DFT results

Compound; System; Theory; Remark; Result
monoclinic HfO2; Ta_Hf defect, charge +1, atom: Hf with 7 O at 2.04 to 2.22 Å, 3.9 Å from the defect; PBEsol ΔSCF on r²SCAN geometries; "such values missed their lab check, which had only other elements; the frozen core may make Hf's shifts 10 to 20% too large"; EB(Hf 4f) − EB(Hf 4f, perfect crystal) 0.27 eV
atomistic model 2 of the all-amorphous HfO2-on-SiO2 stack; "Hf atom (bonded to 6 O at 1.92 to 2.39 Å; 0.7 Å into the amorphous HfO2 from the interface) in a stack"; r²SCAN ΔSCF on HSE06 geometries; "atoms' shifts narrowly missed their lab check; one small model of the interface; the frozen core made Hf's shifts 21% too large in test molecules"; Hf 4f core-level shift with respect to the mean binding energy in the a-HfO2 interior 0.06 eV